Computed values

Q: What does r²SCAN+rVV10 give for a gain peak (mostly the antisymmetric deformation of CH3 bonded to Si) in the infrared difference spectrum (after less before, reacting groups only, field normal to the surface, 20 cm-1 line width) of the step O-H* + SiMe3(OEt) → O-SiMe2(OEt)* + CH4 on hydroxylated α-cristobalite SiO$_2$(101) (single silanols, 4.9 OH/nm²) (1.6 nm² per periodic cell) (remark: not checked against measurements; the product may have lower forms)?
A: The increase in infrared intensity per cell (equivalent single line of the same height) is 6.1 km/mol.